Computed values

Formula  Symmetry  measured  Method  Remark  Heat of formation [eV atom⁻¹]
rhombohedral europium oxide fluoride  -  -  SevenNet-l3i5 (machine-learned potential)  -  -3.21
trigonal RbIrS2  P-3m1  -  RPA@r²SCAN  -  -0.86
cubic Ag3PSe4  P-43m  -  r2SCAN  -  -0.10
Nb8CuNi3Al12  R-3m  -  PET-OMat-S (machine-learned potential)  -  -0.48
W4Se3Te5  Cm  -  rev-vdW-DF2  -  -0.22
monoclinic Co3Ni4  C2/m  -  PET-OMat-S (machine-learned potential)  -  0.00
tetragonal B4N2AsSb  P-4m2  -  WC  doubtful: it includes the strain energy of another functional's geometry  0.35
hexagonal Hf2MnCo3  P6_3/mmc  -  PBEsol  not the ground state  -0.40
CaAsS3  R-3  -  RPA@r²SCAN  -  -1.08
orthorhombic diphosphorus trisulfide (P2S3)  Pnma  P2S3 (phase not stated): formation enthalpy -19.2 kcal/mol, or -0.167 eV/atom (298 K)  LDA  doubtful: it includes the strain energy of another functional's geometry  -0.17
orthorhombic Fe2Pd3Pt2Ni  Pmm2  -  r²SCAN-L  doubtful: it includes the strain energy of another functional's geometry  -0.07
tetragonal Ba4AsTe2Br  I4/mmm  -  PBEsol  -  -1.71